{"formula": "monoclinic HgZn2Se3", "sg": "Cc, monoclinic", "xc": "HSE06", "cell volume per atom [Å^3/atom]": 25.1}
{"formula": "monoclinic K4HClBr2", "sg": "P2/m, monoclinic", "xc": "PBEsol", "cell volume per atom [Å^3/atom]": 30.8}